Calculated properties

## solid Zr(C11H19O4)2(OtBu)2 (C11H19O4 has SMILES CC(C)(C)OC(=O)C=C([O-])OC(C)(C)C), molecular solid, space group P-1, 4 f.u. per primitive cell, ordered approximation to the disordered crystal
r2SCAN+rVV10//rev-vdW-DF2 results
remark: the same calculation in rev-vdW-DF2 missed its lab check on differences between like compounds
electronic sublimation energy (no vibrational corrections): 163.2 kJ/mol
approximate solid-to-gas enthalpy change at 298 K (static energy change − 2RT): 158.3 kJ/mol

## solid-to-gas transition 2 ZnCl$_{2}$ → Zn$_{2}$Cl$_{4}$, framework structure, space group Pna21, 4 formula units per primitive cell
rev-vdW-DF2 results
remark: this method missed its lab check on differences between like compounds; this functional's sublimation energies depend on the pseudopotentials
electronic sublimation energy (no vibrational corrections): 188.9 kJ/mol
molar enthalpy of sublimation at T = 298 K: 184.0 kJ/mol

## the sublimation Cu2(C5H10NSe2)4(s) → Cu2(C5H10NSe2)4(g) (C5H10NSe2 has SMILES CCN(CC)C(=[Se])[Se-]), molecular crystal, space group P21/c, 2 formula units per primitive cell
r2SCAN+rVV10//rev-vdW-DF2 results
remark: the same calculation in rev-vdW-DF2 missed its lab check on differences between like compounds
electronic sublimation energy (no vibrational corrections): 275.3 kJ/mol
approximate solid-to-gas enthalpy change at 298 K (static energy change − 2RT): 270.4 kJ/mol

## solid Zn(C4H11NO)(acac)2 (C4H11NO has SMILES CN(C)CCO), P-1 phase, molecular solid, 2 formula units in each primitive cell
r2SCAN-D4//rev-vdW-DF2 results
remark: the same calculation in rev-vdW-DF2 missed its lab check on differences between like compounds
electronic sublimation energy (no vibrational corrections): 141.4 kJ/mol
approximate solid-to-gas enthalpy change at 298 K (static energy change − 2RT): 136.4 kJ/mol
D4 dispersion correction to the static sublimation energy: 72.1 kJ/mol